Simulation summary

Within r2SCAN+rVV10, BaIn<sub>2</sub>Te<sub>4</sub> (Cccm, No. 66) is found to have a Ba RMS displacement per axis at 0 K of 0.045 angstrom, an In RMS displacement per axis at 0 K of 0.044 angstrom and a Te RMS displacement per axis at 0 K of 0.044 angstrom. LaPtSi<sub>2</sub> (Cmcm, No. 63) was studied in DFT-r2SCAN, where its La RMS displacement per axis at 0 K equals 0.034 angstrom, its Pt RMS displacement per axis at 0 K equals 0.030 angstrom and its Si RMS displacement per axis at 0 K equals 0.050 angstrom.